Calculated properties

- α-quartz silicon dioxide, oxygen-zirconium pair (O_i–Zr_Si), M_tot = 1 μ_B at q = +1, M_tot = 0 μ_B at q = 0: DD-r2SCAN (remark: it has rearranged away from the named sites; such values missed their lab check) vertical photoluminescence energy for electron capture at charge +1 4.09 eV, E_abs for electron photoemission to the conduction band from q = 0 (vertical) 9.39 eV, vertical PL energy, valence band hole captured by the defect at q = 0 1.19 eV, vertical valence-band-to-defect transition energy, initial charge +1 6.49 eV